Computed values

Compound	Space group	System	Theory	Remark	Result
a-Al2O3 (7.2 OH/nm²)	-	reaction O-[C3H9Si]* + MoCp2H2 → O-MoH(C5H5)2* + [C3H9Si]H (MoCp2H2 = bis(cyclopentadienyl)dihydridomolybdenum) at a full inhibitor layer of (dimethylamino)trimethylsilane (bound by SiMe3(NMe2) + H* → SiC3H9* + C2H7N; 2.7 per nm²), less one molecule per cell,, 1.11 nm² periodic slab, gas held at 10 Pa	transition-state theory on HSE06-D3(BJ)//r²SCAN+rVV10	not checked against measurements; from a constrained structure, not a true saddle; one patch of a glass that a learned potential made; the slab has a lower form; with estimated vibrations	common logarithm of the net per-site reaction rate in s⁻¹ at 150 °C, competition from other reactions ignored -32.4; common logarithm of the net per-site reaction rate in s⁻¹ at 250 °C, competition from other reactions ignored -26.4; common logarithm of the net per-site reaction rate in s⁻¹ at 350 °C, competition from other reactions ignored -22.3
InGaZnO4 (amorphous, quench rate = 270 K/ps)	-	O atom (bonded to 1 In and 3 Zn; to 4 Zn without the defect; 2.80 Å from the defect) at interstitial H (charge -1; as a hydroxyl; nearest metals Ga at 2.5 Å, Zn at 2.6 Å, Zn at 2.7 Å, In at 2.7 Å and Zn at 2.8 Å)	DFT-r2SCAN	such values missed their lab check; a learned potential made the glass; it may ionize in a larger cell; metals trap two of the electrons, and in HSE06 such forms are almost never as stable as charge +1; includes a lasting rearrangement of the glass	¹⁷O quadrupolar coupling constant C_Q 3.02 MHz; electric field gradient asymmetry parameter 0.87
Al(110) surface carrying 8.9 adsorbed bromine atoms per nm², with no termination before adsorption	-	removal of one surface atom as AlBr(g), 0.90 nm^2 surface supercell	r²SCAN+rVV10	not checked against measurements; a rebuilt layer, which a real surface needn't reach; an upper bound	E_rem, lowest value among the sites found, any ligands sourced from the surface 2.44 eV
near-interface regular Si-Si bond in SiO2 on Si(001)	-	0.2 Å into the amorphous SiO2 from interface 2, total charge 0, reaction: Si-Si + H2 → Si-H + H-Si	DFT-r2SCAN	one path at one site in one model; a route with other bond changes is lower; not checked against measurements	ΔETS vs. neutral site + H2(g) 2.72 eV
bare β-Si3N4(0001)	-	Cl atom (bonded to B, and to Si of the surface; one of 3 alike) of intact adsorbed BCl3, coverage 0.67 per nm²	r²SCAN on r²SCAN+rVV10 geometries	the surface is metastable, as it has a lower form; at best metastable, as a reacted form is lower	Bader effective charge of chlorine in the ground state -0.67 e; Bader charge of Cl with the core hole (hole charge included) 0.01 e; Bader electron gain ΔN of the adsorbate in response to core ionization (overestimates the transferred charge) 0.23
a free-standing (010) film of 8 cation layers cut from non-polar orthorhombic (Pbcn) Hf0.5Zr0.5O2	-	indexed on a 4.9 × 5.7 × 5.2 Å cell, Hf and Zr in alternate planes, bare	HSE06 on r²SCAN+rVV10 geometries	not checked against measurements	specific surface energy (mean of both faces) 1.32 J m-2; energy measured from that of the bulk P21/c monoclinic structure 350.4 meV per cation; total energy of the corresponding bulk phase relative to the bulk m-phase (P21/c) 84.1 meV per cation; absolute difference in E_vac between the top and bottom surfaces 0.47 eV
reaction Ti(N(CH3)2)2(NH3)Cl2* → Ti(N(CH3)2)2(HCl)(NH2)Cl* on N/Ti-terminated TiN(100)	-	-	optB88-vdW//rev-vdW-DF2	the same calculation in rev-vdW-DF2 missed its lab check; probably too high; no saddle, and the path may rise further	energy of the highest point on the proposed path relative to the adsorbed reactant 3.02 eV
C	Fd-3m	interstitial aluminum (Al_i) diffusion, path: the lowest for long-range travel, charge +1	DFT-r2SCAN	this method missed its lab check	pressure derivative of the migration barrier, dE_m/dP 1.2 Å3; rate of change of the diffusion barrier with equibiaxial tensile strain in the (001) plane, lowest value over orientations -96 meV/%; biaxial strain sensitivity of the activation energy for migration, (001) plane, tension positive, signed maximum over orientations -40 meV/%; lower limit over orientations of the slope of hopping barrier versus tensile strain, uniaxial loading along [110] -362 meV/%; max. dE_m/dε over orientations (uniaxial stress ∥ [110], tensile ε > 0) 268 meV/%
gaseous MnMe(CO)2	-	name: dicarbonyl(methyl)manganese	CCSD(T)//ωB97X-D3(BJ)	not checked against measurements	vertical ionization potential 6.71 eV; IP_ad 6.24 eV; EA_vert 0.77 eV; adiabatic electron affinity 1.35 eV
GaN (P63mc) with Ge on 2.78% of the N sites (1.2×10²¹ cm⁻³)	-	periodic array of neutral dopants, at the undoped r2SCAN lattice, no spin-orbit coupling	HSE06 on r²SCAN geometries	not checked against measurements	calculated mean energy of the lowest majority-spin impurity band in the gap (above the valence band edge) 0.60 eV; calculated bottom of the lowest majority-spin impurity band in the gap (above the valence band edge) 0.52 eV; calculated top of the lowest majority-spin impurity band in the gap (above the valence band edge) 0.91 eV; fractional occupation of the lowest-energy majority-spin impurity band in the gap 100 %; share on Ge of the lowest majority-spin impurity band in the gap 32 %; share on Ge's neighbors of the lowest majority-spin impurity band in the gap 27 %
fcc Cu symmetric tilt Σ5 (310)/[001] GB with O solute	-	one segregated atom for every 0.81 nm² of boundary	DFT-PBEsol	only its sign in r2SCAN was checked against measurements	change in ideal work of separation per segregant atom, Rice-Wang thermodynamic model, segregant at its most favourable site on either fracture surface (negative if embrittling) -1.25 eV
NH3 on Mo(110) with 10.7 preadsorbed O atoms per nm²	-	cell cross-section 1.12 nm^2	rev-vdW-DF2	the layer has a lower arrangement that the search missed	d(N_ads–Mo_surf), shortest 2.30 angstrom; intra-adsorbate N–H bond length 1.03 angstrom
the gas-phase oxidative addition RhCl(CO) + SiH2Cl2 → RhH(SiHCl2)Cl(CO)	-	-	PW6B95-D3(BJ)//ωB97X-D3(BJ)	the same calculation in ωB97M-V missed its lab check on transition metals' reaction enthalpies	heat of reaction ΔH at 298 K -179.7 kJ mol⁻¹
gaseous GeFI	-	name: fluoroiodogermylene	ωB97M-V//ωB97X-D3(BJ)	not checked against measurements; probably a little low, as the bonds to iodine come out too short	EA_vert 1.14 eV; vertical detachment energy of the anion 1.54 eV
neodymium-doped wurtzite GaN (8.33% of cation sites)	-	zero external stress, random alloy modelled by one Ga44Nd4N48 SQS	DFT (LDA)	not checked against measurements	square of the thickness-mode electromechanical coupling factor kt 2.9 %
P-4m2 Si3Ge with 0.694% of the Si atoms replaced by P (2.5×10²⁰ cm⁻³)	-	ordered alloy, periodic array of neutral dopants, site beside 4 Si, at the undoped r2SCAN lattice, site symmetry -42m, no spin-orbit coupling	TASK on r²SCAN geometries	the same calculation in HSE06 missed its lab check; another form is close in energy, and other methods may prefer it	calculated change in Eg with doping (host-like valence edge to host-like conduction edge) -0.011 eV
entrance-channel complex of the gas-phase CuCl + HI → CuI + HCl protolysis	-	spin singlet	r²SCAN-D4//ωB97X-D3(BJ)	not checked against measurements	enthalpy change from the free reactants at 298 K -113.4 kJ mol⁻¹
aqueous oxidation of the Si-H bond of Si(SiH3)(CH3)(OH)-H (a cluster model of silicon with carbon) by HO2⁻	-	3 additional explicit water molecules, 1 M etchant, stepwise oxidation	B3LYP-D4/C-PCM	this method missed its lab check	Gibbs free energy increase at 25 °C between the two points that define the ωB97M-V barrier 66.0 kJ mol⁻¹
SiMe3Cl adsorbed on chlorinated monoclinic HfO2(-111), with 2.3 terminal Cl and 6.9 bridging Cl per nm²	-	coverage 0.76 × 10¹⁴ cm⁻², molecular state	rev-vdW-DF2//r²SCAN+rVV10	not checked against measurements	E_ads (negative for stable adsorption) -0.38 eV
amorphous In-Ga-Zn oxide (In:Ga:Zn = 3:1:2)	-	O atom (neighbours Ga at 1.79 Å (which has 4 O), Zn at 1.94 Å (4 O), Zn at 2.05 Å (4 O)), defect-free, quenched sample 4, 1 eV broadening, energy scale calibrated to ZnO's measured peak	LAK with a full core hole on r²SCAN geometries	such values missed their lab check; a learned potential made the glass	rising-edge energy at 0.25 Mb in the O K-edge absorption spectrum 532.16 eV; absorption-weighted mean photon energy ⟨E⟩ at the O K edge from 528 to 548 eV 538.62 eV; position of the 1st of 3 absorption peaks at the O K edge 534.1 eV; energy position of oxygen K-edge XANES peak 2 of 3 536.3 eV; oxygen K-edge NEXAFS peak position (3rd peak out of 3) 539.3 eV
the reaction TiI* → Ti* + I* on Al-terminated γ-TiAl(110)	-	-	optB88-vdW//rev-vdW-DF2	the same calculation in rev-vdW-DF2 missed its lab check	activation energy (Ea) relative to the adsorbed reactant state 0.86 eV
a-SiC:H with 42 at.% H (modeled as Si40C44H60)	-	one triplet O2 molecule, guest stationary in the most stable position of one cell, its centre 2.07 Å from the nearest atom of the empty glass, nearest guest–host pair O–H at 1.97 Å	r²SCAN+rVV10	the glass is a bond-switching model; the search can miss sites where the gas takes an electron or reacts	maximum guest harmonic frequency in the frozen-host approximation 1550 cm-1; 2nd highest harmonic frequency from the guest-only partial Hessian 230 cm-1; harmonic wavenumber ν̃ of the 3rd highest guest mode in a rigid glass matrix 160 cm-1; 4th highest harmonic vibrational wavenumber of the guest in the rigid glass 140 cm-1; 5th highest harmonic vibrational wavenumber of the guest in the rigid glass 80 cm-1; 6th highest harmonic vibrational wavenumber of the guest in the rigid glass 80 cm-1
an intermediate of the gas-phase ligand exchange ZrF4 + AlCl3 → ZrClF3 + AlCl2F	-	singlet, with both the old and the new bonds	PBE0-D3(BJ)//ωB97X-D3(BJ)	not checked against measurements	enthalpy change from the free reactants at 298 K -123.6 kJ mol⁻¹
clean Si(001)-2×1	-	band of the bend of SiH bonded to C and two Si (mixed with the C-Si stretch of SiH2 bonded to C and Si; skeletal bend at C bonded to four Si; the 2nd highest in wavenumber of 3 such; one mode per cell) at the reacting site after the step Si2H6(g) → Si2H5* + H* (at the two atoms of one dimer (bare Si and bare C)), 2.4 nm² cell	rev-vdW-DF2	not checked against measurements; the product may have lower forms	IR intensity per cell from the dynamic dipole normal to the surface 0.2 km/mol
dissociation step *Co(CO)4 → *Co(CO)3 + *CO on the (0001) facet of Co	-	-	rev-vdW-DF2	this method puts whole depositions too far uphill; a ligand is bound by another atom than usual	energy of reaction with all species adsorbed separately -0.08 eV
CH3C(C)C adsorbed on Ni(111)	-	-	rev-vdW-DF2	this method missed its lab check	reaction energy of formation from gaseous CH4 and gaseous H2 4.56 eV
Σ33 symmetric tilt boundary with boundary plane (225) and tilt axis [1-10] in CsCl-structured NiAl	-	-	RPBE	not checked against measurements; a lower structure may exist; may depend on the cell's size	grain boundary energy per unit area 0.842 J m-2
reaction Ru(tmm)(CO)3(g) + 4 (CH3)2NNH2(g) → Ru(s) + 4 CH3NCH2(g) + 4 HCN(g) + 3 CO(g) + 7 H2(g)	-	tmm: trimethylenemethane	r²SCAN+rVV10//rev-vdW-DF2	this method missed its lab check, putting depositions too far uphill	electronic energy of reaction 10.97 eV; reaction free energy at 200 °C with each gas at 1 bar -0.15 eV; reaction free energy at 300 °C with each gas at 1 bar -2.02 eV; reaction free energy at 400 °C with each gas at 1 bar -3.91 eV
amorphous In-Ga-Zn oxide (In:Ga:Zn = 2:1:2)	-	O atom (bonded to 1 In and 3 Zn; 3.35 Å from the defect) at an O vacancy holding two H (charge +2; as one H on metal and a hydroxyl; the missing O was bonded to 3 In and 1 Ga; nearest metals Ga at 1.8 Å, In at 2.3 Å, In at 2.5 Å, In at 2.5 Å and Ga at 3.6 Å)	HSE06 on r²SCAN geometries	such values missed their lab check; a learned potential made the glass	¹⁷O quadrupolar coupling constant C_Q -4.38 MHz
Al2SiO5 glass	-	one H2O molecule, guest stationary in the most stable position of one cell, its centre 2.23 Å from the nearest atom of the empty glass, nearest guest–host pair H–O at 1.61 Å	r²SCAN+rVV10	a learned potential made the glass; bonds of the glass change; for the intact gas, which may also react with the glass	maximum guest harmonic frequency in the frozen-host approximation 3700 cm-1; 2nd highest harmonic frequency from the guest-only partial Hessian 2950 cm-1; harmonic wavenumber ν̃ of the 3rd highest guest mode in a rigid glass matrix 1640 cm-1; 4th highest harmonic vibrational wavenumber of the guest in the rigid glass 870 cm-1; 5th highest harmonic vibrational wavenumber of the guest in the rigid glass 790 cm-1; 6th highest harmonic vibrational wavenumber of the guest in the rigid glass 470 cm-1
oxygen vacancy (V_O) close to the interface of gallium-terminated GaAs(001) with Al2O3	-	1.1 Å into the amorphous Al2O3 from interface 1, the upper cation-terminated (001) face of GaAs against Al2O3, total charge +1, reaction: H in the O vacancy → the vacancy + H on a nearby anion	r²SCAN + harmonic transition-state theory	one path at one site in one model; only H's modes are counted; no tunnelling; not checked against measurements	hydrogen/deuterium rate ratio of the forward reaction at 125 °C 1.9; hydrogen/deuterium rate ratio of the forward reaction at 400 °C 1.6; hydrogen/deuterium rate ratio of the back reaction at 125 °C 5.2; hydrogen/deuterium rate ratio of the back reaction at 400 °C 2.8
non-crystalline In–Ga–Zn oxide with [In]:[Ga]:[Zn] = 1:3:2	-	Ga atom (neighbours O at 1.81, 1.86 and 1.87 Å; H at 1.69 Å; nearest metal Ga at 2.84 Å; 1.69 Å from the defect) at an O vacancy holding one H (charge 0; as H on metal; the missing O was bonded to 2 Ga and 1 Zn; nearest metals Ga at 1.7 Å, Ga at 1.8 Å, Zn at 2.0 Å, Ga at 3.5 Å and Zn at 3.6 Å)	HSE06 on r²SCAN geometries	a learned potential made the glass; this form is never the stable one in HSE06	s-orbital spin population in the atom's PAW sphere -0.004 electrons; p-electron spin moment of the atom within its PAW sphere 0.007 electrons; on-site d spin population (PAW sphere) 0.017 electrons